Computed values

hcp Ru [P63/mmc], (0001) surface, 6.4 Å film by r2SCAN -> work function φ 4.96 eV [observed: work function 5.4 eV (hcp, single crystal, (0001) face)]
TlAuP2 [R3m], (11-20) surface, 8.1 Å film by r2SCAN -> work function φ 5.28 eV